DFT results

(111)-oriented copper with 4.6 × 10¹⁴ iodine atoms/cm² added to its bare surface, recoil ejection of I from the surface, outermost surface I, 3-fold coordinated to Cu, one run after a 3.092 eV kick straight out along the normal, lateral cell area 0.66 nm², 0 K / r²SCAN molecular dynamics / out-of-plane kinetic energy of the iodine atom at 24.76 fs 2.60 eV / out-of-plane kinetic energy of the iodine atom at 53.92 fs 1.82 eV / out-of-plane kinetic energy of the iodine atom at 88.66 fs 1.18 eV / out-of-plane kinetic energy of the iodine atom at 124.53 fs 0.77 eV / out-of-plane kinetic energy of the iodine atom at 178.34 fs 0.46 eV / out-of-plane kinetic energy of the iodine atom at 250.08 fs 0.28 eV